Crystal; Space group; Functional; Remark; Magnetic moment [μ_B/atom]
tetragonal NaCuTe; No. 107; r2SCAN+rVV10; -; 0.00
monoclinic CsKRuO4; No. 5; r²SCAN; -; 0.00
monoclinic GaAl2TeBr5; No. 6; HSEsol; -; 0.00
orthorhombic sodium carbide; No. 62; r²SCAN; -; 0.00
Ba2NiCoO6; Pmma; r²SCAN; the magnetic order is undecided; 0.10
rock-salt thorium monosulfide; -; PBE; -; 0.00
TlI-type tin monosulfide; -; PBE; -; 0.00
cubic Dy3Pt8Sb4; No. 215; PBE; 4f moments left out; 0.00
Mg2PbN; P63/mmc; r²SCAN; -; 0.00
orthorhombic NaCu2O3; No. 65; r²SCAN; -; 0.00
CdZn3Te4; Cm; HSE06; -; 0.00
orthorhombic Li2EuGe; No. 59; r²SCAN; -; 1.75
trigonal Ni2FeCl6; No. 162; PBE; -; 0.00
cubic SrEuNb2O6; No. 225; r²SCAN; -; 0.70
MgCdTe2; I-42d; r²SCAN; -; 0.00
Si2H6S; I41md; r2SCAN+D4; -; 0.00
rhombohedral Eu3SnI8; No. 166; r2SCAN+rVV10; the magnetic order is undecided; 1.75
tetragonal K5Cu3Br9; No. 107; r2SCAN+rVV10; -; 0.00
orthorhombic BaPtIn4; No. 63; r²SCAN; -; 0.00
tetragonal Na2CdCl4; No. 81; r2SCAN+rVV10; -; 0.00
orthorhombic Sr4Mn4O11; No. 65; r2SCAN+U; -; 0.74
rhombohedral magnesium iodide; No. 166; r2SCAN+rVV10; -; 0.00
LiNiFeCl6; Pnn2; r2SCAN+U; -; 0.00
hexagonal CaY2C; No. 194; r²SCAN; -; 0.11